First-principles data

hybrid DFT (HSE06) predicts that a (001)-oriented surface of SrPdP (P2_13, no. 198) (9.5 Å film) has a vacuum work function of 3.56 eV.